Simulation summary

We ran PBEsol ΔSCF on r2SCAN+rVV10 geometries on a C atom (bonded to 3 H, and to Hf of the surface) of intact adsorbed AlMe3 on F-terminated m-HfO2(-111) (18.3 F nm⁻²) (adsorbed at a surface density of 0.76 × 10¹⁴ per cm²) (remark: not checked against measurements; the surface is metastable, as it has a lower form; partly dissociated, with a bond stretched by over 18%; at best metastable, as a reacted form is lower; a bond of the surface opens) and found that its ΔBE(C 1s) vs. C bonded to 3 H and Al in AlMe3(g) is 0.57 eV. When adsorbed CO on clean TiC(100) (non-dissociative adsorption, θ = 0.82 nm⁻²) is calculated with RPBE (remark: the same calculation in r2SCAN+rVV10 missed its lab check), the E_ad (negative values indicate attraction to the surface) is -1.18 eV. When the reaction Al(CH3CH(CH2)CH3)2(Me-amd)* → Al(CH3CH(CH2)CH3)2* + Me-amd* on Al/Ru-terminated RuAl(110) (Me-amd: N,N'-dimethylacetamidinate) is calculated with r2SCAN+rVV10//rev-vdW-DF2 (remark: this method puts whole depositions too far uphill; the slab's lower magnetic state isn't used), the Δ_rE for separately adsorbed species is 0.10 eV. We ran rev-vdW-DF2 on TiCp2 adsorbed on Si-terminated C49-TiSi2(021) (axes a < c < b) (remark: this method missed its lab check; the surface itself rearranges) and found that its formation energy with Ti(s), CH4(g) and H2(g) as reference states is 8.76 eV.